Calculated properties

| crystal | symmetry | method | remark | E_f [eV/atom] | experiment |
|---|---|---|---|---|---|
| Eu₂ReB₂ | Pnma, No. 62 | PBE+U | - | 0.3 | - |
| CoPtAl₂ | Imm2, No. 44 | MS2 | doubtful: it includes the strain energy of another functional's geometry | -0.8 | - |
| Ba₂FeNbO₆ (BFN) | Pmm2, No. 25 | PBE | - | -2.5 | - |
| zinc-blende indium(III) nitride | - | MACE-MPA-0 (machine-learned potential) | - | 0.1 | InN (P63mc): formation enthalpy = -4.8 kcal/mol, or -0.104 eV/atom (298 K) |
| HfSi (hafnium monosilicide) | Pm3̄m, No. 221 | PBEsol | - | -0.3 | HfSi (Pnma): formation enthalpy = -34 kcal/mol (298 K, listed as formation energy) |
| Co3Cu4Al | P3m1 | PBEsol | - | 0.1 | - |
| Mn₅FeGe₂ | Amm2, No. 38 | r2SCAN+rVV10 | doubtful: it includes the strain energy of another functional's geometry | -0.1 | - |
| GaAlNSb | Pmc21 | r2SCAN | doubtful: it includes the strain energy of another functional's geometry | -0.3 | - |
| Ru₆AgNi | P6̄m2, No. 187 | MACE-MPA-0 (machine-learned potential) | - | 0.3 | - |
| Ni₅Ge₃ | Cmmm, No. 65 | PBE | - | -0.2 | - |
| ordered Zr₀.₅Hf₀.₅N | P4/mmm, No. 123 | LDA | - | -2.4 | - |
| HfV₃Si₄ | Pm, No. 6 | PBE | - | -0.5 | - |